Simulation summary

According to HSE06 on r2SCAN geometries, an O atom (bonded to 2 In, 1 Ga and 2 Zn; to 2 In, 1 Ga and 1 Zn without the defect; 3.22 Å from the defect) at interstitial H (charge -1; as H on metal; nearest metals Zn at 1.6 Å, Zn at 1.8 Å, In at 2.7 Å, Zn at 3.2 Å and Zn at 3.6 Å) in amorphous InGaZnO4 (cooled at 270 K/ps) (remark: such values missed their lab check; a learned potential made the glass; the structure isn't a minimum in HSE06; usually not the lowest form at this charge) has a ¹⁷O quadrupole coupling C_Q (eQV_zz/h) of 2.64 MHz.